{"formula": "diffusion of the interstitial H along the coincidence interface of Si-terminated CoSi2(111) with two sheets of graphene", "case": "matched at 3:7 surface cells, rotated by 10.9°, graphene strained by 0.1% and 0.1%", "xc": "r2SCAN+rVV10", "remark": "the same calculation in r2SCAN missed its lab check; an idealized interface", "segregation energy from the same defect in bulk CoSi2 (negative if bound) [eV]": -1.43}
{"formula": "diffusion of the interstitial O along the Σ5 (310)[001] symmetric tilt grain boundary in fluorite CoSi2", "xc": "RPBE", "remark": "not checked against measurements", "segregation energy from the same defect in bulk CoSi2 (negative if bound) [eV]": -1.52}
{"formula": "diffusion of the Si vacancy along the coincidence interface of Si-terminated CoSi2(111) with N-terminated wurtzite AlN(000-1)", "case": "matched at 9:13 surface cells, rotated by 13.9°, AlN strained by 0.7% and 0.7%", "xc": "r2SCAN", "remark": "this method missed its lab check; an idealized interface", "segregation energy from the same defect in bulk CoSi2 (negative if bound) [eV]": -1.97}